Q: What does DFT (r2SCAN) give for Ge_Ti in cubic SrTiO3 in No. 221?
A: The Bader charge on Ge for defect charge state q = 0 is 2.55 e.